We ran MACE-MPA-0 (machine-learned potential) on rhombohedral SrNiCuGa (R3m) (remark: without LO-TO splitting) and found that its maximum zone-center phonon frequency (no LO-TO splitting) is 210 1/cm.